DFT results

Tl2UCl5F (Cm) by HSE → computed least direct gap 3.40 eV
Sc$_{5}$RuGa$_{2}$ (Pbam, orthorhombic) by r²SCAN → states at the Fermi level 0.62 per eV per atom
Ti$_{2}$MnPt (P4/mmm, tetragonal) by r²SCAN → sizes of spin moments (with spin-orbit coupling, Ti) 0.82 μB, sizes of spin moments (with spin-orbit coupling, Mn) 2.97 μB, net spin moment (with spin-orbit coupling) 0.88 μB per formula unit
Y$_{2}$ScZr$_{3}$N$_{6}$ (C2/m, monoclinic) by r²SCAN → mean Bader charge (Y) 1.83 e, mean Bader charge (Sc) 1.78 e, mean Bader charge (Zr) 2.10 e, mean Bader charge (N) -1.96 e
CoPd$_{2}$Se$_{6}$ (C2/m, monoclinic) by r²SCAN+rVV10 → formation energy -0.28 eV per atom
Ca$_{2}$MgBiSb (Cmc2$_{1}$, orthorhombic) by r²SCAN shifted to the HSE06 gap+SOC → refractive index at 589 nm (along a) 4.19, refractive index at 589 nm (along b) 4.34, refractive index at 589 nm (along c) 4.01
ordered PbZr$_{0.75}$Ti$_{0.25}$O$_{3}$ (I4mm, tetragonal) by r²SCAN → density 7.85 g/cm³
KLiUS3 (Cmcm) by r²SCAN → mean Bader charge (K) 0.85 e, mean Bader charge (Li) 0.87 e, mean Bader charge (U) 2.12 e, mean Bader charge (S) -1.28 e
Ca$_{4}$GeBr$_{5}$ (C2/m, monoclinic) by r²SCAN+rVV10 → volume 31.0 Å³ per atom
K$_{3}$DyY$_{2}$O$_{6}$ (C2/m, monoclinic) by HSE (remark: 4f levels left out) → computed least direct gap 5.69 eV
Mo3Te4 (R-3) by r²SCAN → shear modulus 14.2 GPa, Young's modulus 37.7 GPa, Poisson ratio 0.33, density 7.17 g/cm³, hydrostatic bulk modulus 36.6 GPa, universal anisotropy index 13
K2Ce2SnSe6 (C2/m) by r²SCAN+SOC → valence spin splitting 0.00 meV, valence spin splitting coefficient α 0.00 eV Å, conduction spin splitting 0.00 meV, conduction spin splitting coefficient α 0.00 eV Å
zinc tin phosphide (P-4m2, tetragonal) by r²SCAN → band centre from the valence band top (filled shells, P 3p) -2.93 eV
Li$_{2}$Pd$_{5}$Sn (I4/mmm, tetragonal) by r²SCAN → volume 15.0 Å³ per atom
MgAu3Sn (Pmmn) by r²SCAN → interband ε2 (3 eV) 7.7, interband ε2 (5 eV) 4.6
MgPd$_{8}$Sb$_{2}$ (Immm, orthorhombic) by r²SCAN → reflectance (450 nm) 55 %, reflectance (550 nm) 60 %, reflectance (633 nm) 62 %, reflectance (650 nm) 62 %
RbC$_{2}$N$_{7}$O$_{6}$ (P-1, triclinic) by r²SCAN shifted to the HSE06 gap → refractive index at 589 nm (at 42° from c) 1.66, refractive index at 589 nm (at 20° from b) 1.70, refractive index at 589 nm (at 47° from a) 1.81
Y$_{2}$Rh$_{5}$Zn$_{2}$Sn (P4/mbm, tetragonal) by r²SCAN → field gradient Vzz (Sn) 1.42 ×10²¹ V/m², field gradient's asymmetry (Sn) 0.00
Cu6AuGe2 (Immm) by r²SCAN → plasma frequency 5.46 eV, rms Fermi velocity 7.92 ×10⁵ m/s, resistivity times mean free path 13.7 ×10⁻¹⁶ Ω m², lowest plasma frequency 5.10 eV, highest plasma frequency 5.93 eV, resistivity times mean free path along best axis 11.0 ×10⁻¹⁶ Ω m²
ScMg5 (C2/m) by r²SCAN → resistivity times mean free path along worst axis 17.7 ×10⁻¹⁶ Ω m²
C$_{16}$H$_{14}$N$_{4}$O$_{5}$ (P-1, triclinic) by r²SCAN+rVV10 → electrons per atom (filled shells, C 2p) 2.7, band centre from the valence band top (filled shells, C 2p) -5.16 eV, electrons per atom (filled shells, H 1s) 0.6, band centre from the valence band top (filled shells, H 1s) -6.81 eV, electrons per atom (filled shells, O 2p) 4.8, band centre from the valence band top (filled shells, O 2p) -4.34 eV
K$_{2}$TlAs (Pbcm, orthorhombic) by r²SCAN+rVV10 → permittivity at 633 nm (ε1) 9.5, permittivity at 633 nm (ε2) 6.1
SrMnO(BO$_{3}$) (Pnma, orthorhombic) by r²SCAN+U → other spins edge below the valence band top 1.32 eV, other spins edge above the conduction band bottom 1.10 eV
Fe$_{2}$ScCl$_{8}$ (Cm, monoclinic) by r²SCAN+U+rVV10 → effective density of valence states at 300 K 7.7e+20 per cm³, distance to the next valence band of its spin 0.80 eV, distance to the valence top of the other spin 0.49 eV